We ran LAK on r2SCAN geometries on a Ga atom (bonded to 4 O at 1.84 to 1.87 Å) in InGaZnO4 in the amorphous phase (melt-quench model no. 1, without defects) (remark: such values missed their lab check; a learned potential made the glass) and found that its ⁷¹Ga C_Q is -8.0 MHz.